First-principles data

Formula & Case & Functional & Remark & Result \\
\hline
gaseous SOF3 & name: trifluorooxosulfur & ωB97M-V//ωB97X-D3(BJ) & - & adiabatic electron affinity 4.34 eV \\
gaseous SnH(tBu) & name: (tert-butyl)hydridotin & ωB97M-V//ωB97X-D3(BJ) & not checked against measurements & adiabatic electron affinity 1.08 eV \\
gaseous CuI2 & name: copper diiodide & ωB97M-V//ωB97X-D3(BJ) & not checked against measurements; the double hybrid and the other functionals disagree & adiabatic electron affinity 4.18 eV \\
gaseous Ph & name: phenyl radical & r²SCAN-D4//ωB97X-D3(BJ) & this method's mean absolute error is over its lab check's limit & adiabatic electron affinity 0.85 eV \\
gaseous ScH(vinyl) & name: hydrido(vinyl)scandium & ωB97M-V//ωB97X-D3(BJ) & not checked against measurements; spin-contaminated & adiabatic electron affinity 0.54 eV \\
gaseous AlMe2Et & name: ethyldimethylaluminium & ωB97M-V//ωB97X-D3(BJ) & not checked against measurements; the ion is at best metastable & adiabatic electron affinity -0.17 eV; vertical detachment energy of the anion 0.55 eV \\
gaseous GeMe3Br & name: bromotrimethylgermane & PBE0-D3(BJ)//ωB97X-D3(BJ) & not checked against measurements; the ion is at best metastable; a dipole-bound anion wouldn't show in this basis & EA_ad (anion is a loosely bound fragment complex) -0.15 eV \\
gaseous Al(O2CH) & name: (formato)aluminium & r²SCAN-D4//ωB97X-D3(BJ) & not checked against measurements; the ion is at best metastable & AEA with rearrangement upon electron attachment 0.29 eV; vertical detachment energy of the rearranged anion 0.72 eV \\